Simulation summary

UCo$_2$Si$_2$ (I4/mmm, no. 139); r²SCAN; plasma frequency ω$_p$: 3.88 eV; RMS Fermi velocity: 3.93 ×10⁵ m/s; resistivity–mean free path product (ρλ): 15.4 ×10⁻¹⁶ Ω m²; ħω_p,min: 3.67 eV; maximum plasma frequency: 4.27 eV; resistivity scaling figure of merit ρλ for the best axis: 14.2 ×10⁻¹⁶ Ω m²
LiSmSn (P6$_3$mc, no. 186); r²SCAN; plasma frequency ω$_p$: 1.65 eV; RMS Fermi velocity: 3.69 ×10⁵ m/s; resistivity–mean free path product (ρλ): 71.8 ×10⁻¹⁶ Ω m²; ħω_p,min: 1.47 eV; maximum plasma frequency: 1.74 eV; resistivity scaling figure of merit ρλ for the best axis: 67.7 ×10⁻¹⁶ Ω m²
CrCoB (Pnma); r²SCAN; plasma frequency ω$_p$: 1.54 eV; RMS Fermi velocity: 1.35 ×10⁵ m/s; resistivity–mean free path product (ρλ): 30.8 ×10⁻¹⁶ Ω m²; ħω_p,min: 1.47 eV; maximum plasma frequency: 1.59 eV; resistivity scaling figure of merit ρλ for the best axis: 27.7 ×10⁻¹⁶ Ω m²
MnPd$_8$Al$_2$ (C2/m, no. 12); r²SCAN; plasma frequency ω$_p$: 4.07 eV; RMS Fermi velocity: 4.84 ×10⁵ m/s; resistivity–mean free path product (ρλ): 16.0 ×10⁻¹⁶ Ω m²; ħω_p,min: 3.78 eV; maximum plasma frequency: 4.51 eV; resistivity scaling figure of merit ρλ for the best axis: 13.9 ×10⁻¹⁶ Ω m²
Ni$_5$SiBi (P4/mmm, no. 123); r²SCAN; plasma frequency ω$_p$: 3.63 eV; RMS Fermi velocity: 3.59 ×10⁵ m/s; resistivity–mean free path product (ρλ): 14.4 ×10⁻¹⁶ Ω m²; ħω_p,min: 3.58 eV; maximum plasma frequency: 3.66 eV; resistivity scaling figure of merit ρλ for the best axis: 13.9 ×10⁻¹⁶ Ω m²
HfZr6Ti2 (P6/mmm); r²SCAN; plasma frequency ω$_p$: 3.67 eV; RMS Fermi velocity: 3.52 ×10⁵ m/s; resistivity–mean free path product (ρλ): 14.0 ×10⁻¹⁶ Ω m²; ħω_p,min: 3.47 eV; maximum plasma frequency: 4.04 eV; resistivity scaling figure of merit ρλ for the best axis: 12.9 ×10⁻¹⁶ Ω m²
L12 FePt$_3$; r²SCAN; plasma frequency ω$_p$: 4.21 eV; RMS Fermi velocity: 3.70 ×10⁵ m/s; resistivity–mean free path product (ρλ): 11.0 ×10⁻¹⁶ Ω m²
Sr$_2$Rh$_3$Sb$_4$ (Fmmm, no. 69); r²SCAN; plasma frequency ω$_p$: 2.27 eV; RMS Fermi velocity: 3.46 ×10⁵ m/s; resistivity–mean free path product (ρλ): 35.8 ×10⁻¹⁶ Ω m²; ħω_p,min: 1.67 eV; maximum plasma frequency: 2.69 eV; resistivity scaling figure of merit ρλ for the best axis: 24.5 ×10⁻¹⁶ Ω m²
TiAgZn2 (P4/mmm); r²SCAN; plasma frequency ω$_p$: 4.71 eV; RMS Fermi velocity: 6.09 ×10⁵ m/s; resistivity–mean free path product (ρλ): 14.3 ×10⁻¹⁶ Ω m²; ħω_p,min: 3.37 eV; maximum plasma frequency: 5.26 eV; resistivity scaling figure of merit ρλ for the best axis: 11.6 ×10⁻¹⁶ Ω m²
MgMnP (P4/nmm, no. 129); r²SCAN; plasma frequency ω$_p$: 1.74 eV; RMS Fermi velocity: 2.23 ×10⁵ m/s; resistivity–mean free path product (ρλ): 39.3 ×10⁻¹⁶ Ω m²; ħω_p,min: 1.37 eV; maximum plasma frequency: 1.90 eV; resistivity scaling figure of merit ρλ for the best axis: 34.1 ×10⁻¹⁶ Ω m²
Bi$_2$Te (P-3m1, no. 164); r2SCAN+rVV10; plasma frequency ω$_p$: 0.96 eV; RMS Fermi velocity: 5.61 ×10⁵ m/s; resistivity–mean free path product (ρλ): 321 ×10⁻¹⁶ Ω m²; ħω_p,min: 0.53 eV; maximum plasma frequency: 1.11 eV; resistivity scaling figure of merit ρλ for the best axis: 241 ×10⁻¹⁶ Ω m²
Sn3Ge2Te6 (R-3m); r2SCAN+rVV10; plasma frequency ω$_p$: 2.83 eV; RMS Fermi velocity: 4.32 ×10⁵ m/s; resistivity–mean free path product (ρλ): 29.7 ×10⁻¹⁶ Ω m²; ħω_p,min: 2.14 eV; maximum plasma frequency: 3.11 eV; resistivity scaling figure of merit ρλ for the best axis: 24.8 ×10⁻¹⁶ Ω m²
Mg2Ni4Si3 (Cmce); r²SCAN; plasma frequency ω$_p$: 3.92 eV; RMS Fermi velocity: 4.18 ×10⁵ m/s; resistivity–mean free path product (ρλ): 14.6 ×10⁻¹⁶ Ω m²; ħω_p,min: 3.54 eV; maximum plasma frequency: 4.32 eV; resistivity scaling figure of merit ρλ for the best axis: 12.5 ×10⁻¹⁶ Ω m²
TiV$_2$Rh (F-43m, no. 216); r²SCAN; plasma frequency ω$_p$: 4.13 eV; RMS Fermi velocity: 3.92 ×10⁵ m/s; resistivity–mean free path product (ρλ): 12.1 ×10⁻¹⁶ Ω m²; degree of transport spin polarisation: -43 %
Th$_5$Pb$_3$ (P6$_3$/mcm, no. 193); r²SCAN; plasma frequency ω$_p$: 2.60 eV; RMS Fermi velocity: 3.78 ×10⁵ m/s; resistivity–mean free path product (ρλ): 30.7 ×10⁻¹⁶ Ω m²; ħω_p,min: 2.21 eV; maximum plasma frequency: 3.24 eV; resistivity scaling figure of merit ρλ for the best axis: 21.4 ×10⁻¹⁶ Ω m²
Ta$_4$MoOSe$_9$ (R3m, no. 160); r2SCAN+rVV10; plasma frequency ω$_p$: 1.88 eV; RMS Fermi velocity: 2.52 ×10⁵ m/s; resistivity–mean free path product (ρλ): 42.2 ×10⁻¹⁶ Ω m²; ħω_p,min: 0.07 eV; maximum plasma frequency: 2.31 eV; resistivity scaling figure of merit ρλ for the best axis: 28.2 ×10⁻¹⁶ Ω m²